Computed values

We ran r²SCAN+rVV10 on Bi12Ca2Se7S14 in R-3 and found that its volume per atom is 26.7 Å^3/atom. We ran r²SCAN on Pd2B in Pa-3 and found that its E_f is -0.25 eV atom⁻¹. When Ru3Nb2Ge2(01-18) in R3m is calculated with r²SCAN (remark: may be polar), the γ_surf is 2.24 J m-2. We ran r²SCAN on Rh2Ni4FeMn in I4/mmm and found that its shear modulus is 91 GPa and its Young's modulus E is 238 GPa.